Simulation summary

HSE06 run on wurtzite ZnO in P63mc, Hf on Zn's site, charge +2 finished: on-site force constant of Hf (softest direction) = 29.1 eV/Å², on-site force constant of Hf (intermediate direction) = 35.3 eV/Å², on-site force constant of Hf (stiffest direction) = 35.3 eV/Å²
r2SCAN+rVV10 run on acetylacetone (enol) adsorbed on 4H-SiC(0001), with one OH on each top Si atom, coverage 1.02 per nm², intact (remark: not checked against measurements; an idealized termination) finished: adsorption energy (negative if bound) = -0.64 eV